{"formula": "NaMgBi", "sg": "P4/nmm, No. 129", "xc": "HSE06", "computed least direct gap [eV]": 0.74}
{"formula": "ZnIn3SnP5", "sg": "C222, No. 21", "xc": "r2SCAN", "formation energy [eV/atom]": -0.33}